DFT results

HfSn3Se2S6 (C2/m) | revPBE (remark: doubtful: it includes the strain energy of another functional's geometry) | energy of mixing ΔE_mix (reference states: Sn2SeS3 and Hf2SeS3, both in space group P-3m1) 49.41 meV per atom
HfSnSeS3 (#12) | PBEsol (remark: doubtful: it includes the strain energy of another functional's geometry) | energy of mixing ΔE_mix (reference states: Sn2SeS3 and Hf2SeS3, both in space group P-3m1) 52.33 meV per atom